Crystal  Space group  Method  Remark  Result
In2LaGe2  P-3m1, No. 164  MACE-MPA-0 (machine-learned potential)  -  shear modulus (Hill average) 19.07 GPa; Young's modulus (Hill average) 51.31 GPa; elastic constant C11 83.96 GPa; elastic constant C12 41.94 GPa; elastic constant C13 40.19 GPa; elastic constant C33 85.95 GPa
TaWCN  Pm  MACE-MPA-0 (machine-learned potential)  -  shear modulus (Hill average) 141.1 GPa; Young's modulus (Hill average) 373.9 GPa; Poisson's ratio (Hill average) 0.326; longitudinal speed of sound in a polycrystal 5.971 km/s; transverse speed of sound in a polycrystal 3.037 km/s; elastic Debye temperature 461.1 K
Cd3Hg2Te5  Imm2  Stillinger-Weber (force field)  -  shear modulus (Hill average) 17.57 GPa; Young's modulus (Hill average) 46.32 GPa; Poisson's ratio (Hill average) 0.318; longitudinal speed of sound in a polycrystal 3.125 km/s; transverse speed of sound in a polycrystal 1.613 km/s; elastic Debye temperature 166.2 K
AuAg3Ta6  Amm2, No. 38  EAM (force field)  doubtful: it relaxed to a cell whose proportions differ from the given one's by over 8%  shear modulus (Hill average) 45.79 GPa; Young's modulus (Hill average) 124.2 GPa; highest zone-centre vibration of the computed cell 164.8 cm⁻¹; energy of mixing from Ta3Au2 and Ta3Ag2 in the I4/mmm structure -5.406 meV/atom; Poisson's ratio (Hill average) 0.356; longitudinal speed of sound in a polycrystal 3.746 km/s
Mg2PbSe4  I-42m  DFT-LDA  -  shear modulus (Hill average) 12.35 GPa; Young's modulus (Hill average) 31.89 GPa; elastic constant C11 29.16 GPa; elastic constant C12 17.83 GPa; elastic constant C13 26.51 GPa
In3YSb2Se6  Cm  MACE-MPA-0 (machine-learned potential)  -  shear modulus (Hill average) 12.89 GPa; Young's modulus (Hill average) 33.35 GPa; Poisson's ratio (Hill average) 0.294; longitudinal speed of sound in a polycrystal 2.868 km/s; transverse speed of sound in a polycrystal 1.550 km/s; elastic Debye temperature 166.3 K
2H delafossite AlAgO2  -  DFT (PBEsol)  -  shear modulus (Hill average) 63.64 GPa; Young's modulus (Hill average) 169.9 GPa; energy relative to the R-3m structure 0.02 meV/atom; Poisson's ratio (Hill average) 0.335
SnMo3Ti3Ge  R3, No. 146  PET-MAD-S 1.6 (machine-learned potential)  -  shear modulus (Hill average) 86.94 GPa; Young's modulus (Hill average) 219.9 GPa; elastic constant C11 270.0 GPa; elastic constant C12 102.1 GPa; elastic constant C13 96.81 GPa; elastic constant C33 271.2 GPa